When intermetallic In4Sn2Bi (R-3m, no. 166) is calculated with DFT (r2SCAN), the hyperbolic window width is 0.00 eV and the average interband contribution to Im(ε) in the 800–2500 nm range is 86.
We ran DFT (r2SCAN) on TaNb3In (C2/m) and found that its hyperbolic window width is 0.00 eV and its average interband contribution to Im(ε) in the 800–2500 nm range is 53.
When Pd3Cu2Si (palladium copper silicide) (Cmmm, no. 65) is calculated with DFT (r2SCAN), the hyperbolic window width is 0.00 eV and the average interband contribution to Im(ε) in the 800–2500 nm range is 25.
When intermetallic Ta2VPt (P42/mmc, no. 131) is calculated with DFT (r2SCAN), the hyperbolic window width is 0.00 eV and the average interband contribution to Im(ε) in the 800–2500 nm range is 60.
When BaSn2Te4 (barium tin telluride) (I422, no. 97) is calculated with r²SCAN+rVV10, the hyperbolic window width is 0.00 eV and the average interband contribution to Im(ε) in the 800–2500 nm range is 6.0.
When intermetallic Ta5Al (Cmmm, no. 65) is calculated with DFT (r2SCAN), the hyperbolic window width is 0.00 eV and the average interband contribution to Im(ε) in the 800–2500 nm range is 46.
We ran DFT (r2SCAN) on Cu3Si (copper silicide) (C2/m, no. 12) and found that its hyperbolic window width is 0.00 eV and its average interband contribution to Im(ε) in the 800–2500 nm range is 27.
When intermetallic Sc4MgCu5 (P4/mmm, no. 123) is calculated with DFT (r2SCAN), the hyperbolic window width is 0.00 eV and the average interband contribution to Im(ε) in the 800–2500 nm range is 23.
When Y4SiN3 (P63/mmc, no. 194) is calculated with DFT (r2SCAN), the hyperbolic window width is 0.00 eV and the average interband contribution to Im(ε) in the 800–2500 nm range is 21.
When Ti4SnN2Se (P-6m2) is calculated with DFT (r2SCAN), the hyperbolic window width is 0.00 eV and the average interband contribution to Im(ε) in the 800–2500 nm range is 30.
When YCo2RhSi2 (yttrium cobalt rhodium silicide) (Imma, no. 74) is calculated with DFT (r2SCAN), the hyperbolic window width is 0.00 eV and the average interband contribution to Im(ε) in the 800–2500 nm range is 36.
When Y4RuCu2Zn (R-3m) is calculated with DFT (r2SCAN), the hyperbolic window width is 0.00 eV and the average interband contribution to Im(ε) in the 800–2500 nm range is 28.